Calculated properties

bare TiN(100), O atom (bonded to C; O-C 1.15 Å) of intact adsorbed W(CO)6, coverage 0.86 per nm² / PBEsol ΔSCF on r²SCAN+rVV10 geometries (remark: its lab check passed, but had no case like this; a charge-transfer final state, so the main line may lie higher) / Fermi-referenced O 1s XPS binding energy calibrated to a single measured peak: 533.09 eV
bare (110) face of NiAl, O atom (bonded to C and Si, and to Al of the surface) of intact adsorbed SiMe3(OMe), coverage 1.08 per nm² / PBEsol ΔSCF on r²SCAN+rVV10 geometries (remark: its lab check passed, but had no case like this; the hole is probably overscreened in this small cell) / Fermi-referenced O 1s XPS binding energy calibrated to a single measured peak: 533.17 eV
a-SiO2 with OH coverage of 4.1 nm⁻², surface O atom (bonded to Si, and to S of the adsorbate; accepting an H bond from O; 0.9 Å below the adsorbate-free surface's top heavy atom) beside reacted SO2 (inserted into a surface Si-O bond), coverage 0.69 per nm² / PBEsol ΔSCF on r²SCAN+rVV10 geometries (remark: its lab check passed, but had no case like this; one small patch, and a learned potential made the glass; the surface is metastable, as it has a lower form; other products may be lower) / O 1s XPS peak position on a binding-energy scale zeroed at the adsorbate-free surface's vacuum level and calibrated with one measured line: 538.80 eV / O 1s core-level shift with respect to the substrate line: 0.64 eV
hydroxylated monoclinic HfO2(-111), with 2.3 terminal OH and 2.3 bridging OH per nm², O atom (in C9H21O3Ti; bonded to C and Ti) of the adsorbed product of the step O-H* + Ti(OiPr)4 → O-Ti(OiPr)3* + iPrOH, coverage 0.76 per nm² / HSE06 ΔSCF on r²SCAN+rVV10 geometries (remark: its lab check passed, but had no case like this; the product may have lower forms) / O 1s XPS peak position on a binding-energy scale zeroed at the adsorbate-free surface's vacuum level and calibrated with one measured line: 536.26 eV / O 1s core-level shift with respect to the substrate line: 1.06 eV